Computed values

HSE gives an S-decorated N vacancy near the SiO2/Si3N4 interface (z = 1.1 Å into amorphous SiO2, with z = 0 at interface 1) (remark: one site in one model; a metastable level; this method missed its lab check) a transition level above valence band of amorphous Si3N4 (+1/0) of 2.75 eV and a transition level above valence band of amorphous Si3N4 (0/-1) of 2.59 eV.